DFT results

Task: estimate the G0W0@HSE06 result for Rb3S2F in P6_3/m, #176.
Answer: minimum direct energy gap Eg from HSE06-based G₀W₀ 4.91 eV and smallest vertical gap relative to the band gap Eg, both from HSE06-based G₀W₀ 0.34 eV

Q: What does G0W0@HSE06 give for Na4CdOF4 in I4/mmm, #139?
A: The minimum direct energy gap Eg from HSE06-based G₀W₀ is 4.11 eV and the smallest vertical gap relative to the band gap Eg, both from HSE06-based G₀W₀ is 1.73 eV.